| Crystal | Space group | Case | Theory | Result | observed |
|---|---|---|---|---|---|
| Cu₄TiTe₄ | I4̄2m, no. 121 | temperature: 300 | Boltzmann equation in r2SCAN | mean lattice thermal conductivity in r2SCAN at 300 K 3.7 W/(m K); lattice thermal conductivity in its worst direction at 300 K by the Boltzmann equation in r2SCAN 3.30 W/(m K); ratio of the best direction's lattice thermal conductivity to the worst's at 300 K by the Boltzmann equation in r2SCAN 1.20; mean width of the phonons, as a share of their frequency, at 300 K by the Boltzmann equation in r2SCAN 2.2 %; share of the lattice thermal conductivity that is tunnelling between modes at 300 K by the Boltzmann equation in r2SCAN 2 % | - |
| Mg₃Rh₂Hg | P4/mmm, no. 123 | - | r²SCAN | volume 16.4 Å³ per atom | - |
| K₂O₂ | Immm, no. 71 | - | r²SCAN | density 2.41 g/cm³; energy above competing phases -91 meV/atom; cohesive energy 3.03 eV/atom | K2O2 (Cmce): density 2.4 g/cm³ |
| RhCuBe₂ | Fm3̄m, no. 225 | - | r²SCAN | formation energy -0.44 eV per atom | - |